Calculated properties

| crystal | symmetry | case | functional | remark | result |
|---|---|---|---|---|---|
| HfZrN2 | P-6m2 | neutral Zr vacancy, 36-atom cell | PBEsol | - | D(E) averaged from about 0.4 eV below to about 0.4 eV above EF 0.258 states/eV per atom |
| orthorhombic Ni3CoFe4 | Cmmm | - | PBEsol | doubtful | D(E) averaged from about 0.4 eV below to about 0.4 eV above EF 1.070 states/eV per atom; spin polarisation near the Fermi level -18.48 % |
| trigonal Pt3SSe5 | P3m1 | neutral Se-on-S antisite defect, periodic cell with 36 atoms | optB88-vdW | - | D(E) averaged from about 0.4 eV below to about 0.4 eV above EF 0.231 states/eV per atom |
| cubic InAlNb6 | Pm-3 | Ta-for-Nb substitution, x_Ta = 16.7% | optB88-vdW | - | D(E) averaged from about 0.4 eV below to about 0.4 eV above EF 1.270 states/eV per atom |
| trigonal Al6Pt3Ir | P3m1 | neutral Pt vacancy (site 2 of 3), periodic cell with 30 atoms | PBE | - | D(E) averaged from about 0.4 eV below to about 0.4 eV above EF 0.264 states/eV per atom |
| orthorhombic VScZr5Te2 | Amm2 | - | r2SCAN | - | D(E) averaged from about 0.4 eV below to about 0.4 eV above EF 0.741 states/eV per atom; formation energy referenced to the P-62m phases of Zr6VTe2 and Sc6VTe2 17.40 meV/atom |
| monoclinic WMo2Ta2HfC6 | Pm | - | LDA | - | D(E) averaged from about 0.4 eV below to about 0.4 eV above EF 0.393 states/eV per atom |
| rhombohedral Al2Hf5C3 | R-3m | Ta-for-Hf substitution (site 1 of 3), x_Ta = 6.67% | r2SCAN+rVV10 | - | D(E) averaged from about 0.4 eV below to about 0.4 eV above EF 0.253 states/eV per atom |
| MnRhAs | P-62m | Cu substituting for Rh, 16.7% Cu | WC | - | D(E) averaged from about 0.4 eV below to about 0.4 eV above EF 0.559 states/eV per atom; spin polarisation near the Fermi level -33.07 %; total spin magnetic moment of the cell 18.64 Bohr magnetons; highest spin magnetic moment among all atomic sites 3.284 Bohr magnetons |
| NiAs-type platinum monobismuthide | P63/mmc | Sb-for-Bi substitution, site fraction 1/16 | PBE | - | D(E) averaged from about 0.4 eV below to about 0.4 eV above EF 0.454 states/eV per atom |
| AuAg9In2 | P4/mmm | Pb substituting for In, 1 in 4 | PBEsol | doubtful | D(E) averaged from about 0.4 eV below to about 0.4 eV above EF 0.301 states/eV per atom |
| tetragonal PbZnPd6 | P4/mmm | Cd-for-Pb substitution, site fraction 1/4 | PBEsol | - | D(E) averaged from about 0.4 eV below to about 0.4 eV above EF 0.826 states/eV per atom |
| 1T-palladium ditelluride | - | neutral Pd vacancy, periodic cell with 27 atoms | PBE | - | D(E) averaged from about 0.4 eV below to about 0.4 eV above EF 0.468 states/eV per atom |
| monoclinic SnTiS4 | P2/m | neutral Sn vacancy, periodic cell with 24 atoms | PBE+D3(BJ) | doubtful: the cell, or its vacuum, may be too small for this result | D(E) averaged from about 0.4 eV below to about 0.4 eV above EF 0.193 states/eV per atom |
| Cu3Au-type Au3Pd | - | - | PBEsol | - | D(E) averaged from about 0.4 eV below to about 0.4 eV above EF 0.372 states/eV per atom; unscreened plasma energy averaged over polarisation directions 7.243 eV; ρ × λ (directional average) 9.479 10⁻¹⁶ Ω m²; enthalpy of mixing ΔH_mix with respect to pure Fm-3m palladium and Fm-3m gold -76.03 meV/atom |
| monoclinic NiCoSi2 | P21 | neutral Ni-on-Co antisite defect, periodic cell with 32 atoms | r2SCAN | - | D(E) averaged from about 0.4 eV below to about 0.4 eV above EF 0.337 states/eV per atom |
| Ag3Cu3Sn2 | Pmm2 | neutral Ag vacancy (site 2 of 2), under -0.75% of biaxial strain in the (100) plane (on the ordered crystal's own axes), 32-atom cell | PBE | - | D(E) averaged from about 0.4 eV below to about 0.4 eV above EF 0.258 states/eV per atom |
| rhombohedral Ta3Hf2C5 | R-3m | N-for-C substitution (site 2 of 3), x_N = 20% | r2SCAN+SOC | - | D(E) averaged from about 0.4 eV below to about 0.4 eV above EF 0.258 states/eV per atom |
| rhombohedral Ti2CN | R-3m | - | LDA | - | D(E) averaged from about 0.4 eV below to about 0.4 eV above EF 0.321 states/eV per atom |
| TiNbAl6 | Cmmm | Sn substituting for Al (site 2 of 3), 16.7% Sn | PBEsol+SOC | - | D(E) averaged from about 0.4 eV below to about 0.4 eV above EF 0.282 states/eV per atom |
| orthorhombic Ti2Zr2NbHfN6 | Amm2 | - | r2SCAN | - | D(E) averaged from about 0.4 eV below to about 0.4 eV above EF 0.385 states/eV per atom; formation energy referenced to the I4mm phases of HfZrTiN3 and NbZrTiN3 4.338 meV/atom |
| TaNbN2 | Pmma | Zr substituting for Nb, 1 in 8 | LAK | - | D(E) averaged from about 0.4 eV below to about 0.4 eV above EF 0.195 states/eV per atom |
| hexagonal molybdenum diboride | P63/mmc | - | PBE | - | D(E) averaged from about 0.4 eV below to about 0.4 eV above EF 0.293 states/eV per atom |
| orthorhombic titanium monoboride | Pnma | Hf-for-Ti substitution, site fraction 1/16 | PBE | - | D(E) averaged from about 0.4 eV below to about 0.4 eV above EF 0.542 states/eV per atom |